Simulation summary

hydroxylated α-cristobalite SiO2(101) with 4.9 single silanols per nm², reaction O-H* + B2H6 → O-B2H5* + H2 (first ligand exchange), 1.63 nm² cell by HSE06-D3(BJ)//r2SCAN+rVV10 (remark: not checked against measurements) → energy of adsorption before reaction, with negative values for bound states -0.32 eV, energy of reaction from isolated reactants to isolated products, at the best site identified -0.81 eV